Calculated properties

crystal & symmetry & case & theory & remark & volume [Å³ per atom] \\
\hline
Al$_3$Fe$_2$Mn & Cmmm, no. 65 & 8 GPa & OFR2 & - & 11.4 \\
Ag$_8$Ta & I4/mmm, no. 139 & - & r²SCAN & doubtful & 17.5 \\
Al$_5$IrNi$_3$Pt & P4mm, no. 99 & - & r²SCAN & - & 12.6 \\
Co$_5$FePd$_2$ & I4/mmm, no. 139 & 1.5 GPa & CHGNet 0.3.0 (machine-learned potential) & - & 12.1 \\
FK$_3$O$_4$Se & I4/mcm, no. 140 & - & SevenNet-l3i5 (machine-learned potential) & - & 18.0 \\
Ca$_2$MnO$_4$ & I4/mmm, no. 139 & - & MACE-MPA-0 (machine-learned potential) & not the ground state & 12.1 \\
Nb$_5$Pt$_3$ & P-4m2, no. 115 & - & r²SCAN & - & 16.9 \\
Sn2H2Cl4 & P21/c & +2% biaxial strain in the (001) plane & r2SCAN+rVV10 & - & 25.0 \\